Q: What does HSE06 give for O vacancy near the amorphous SiO2/amorphous InGaZnO4 interface (model 2) (interface 1, depth 2.3 Å into a-InGaZnO4, CN(Ga) = 1, CN(In) = 1, CN(Zn) = 1) (remark: one site in one model; shallow levels aren't counted; the defect moves or rebonds away from this site; a lower structure may be missing)?
A: The q for E_VBM ≤ E_F ≤ E_CBM in a-InGaZnO4 is 2 e.